Calculated properties

## Ba3Sc2IrO9 in P-3m1
derived from Berry phases for the Born charges (r2SCAN) results
maximum principal value of the scandium Born effective charge tensor: 5.10 e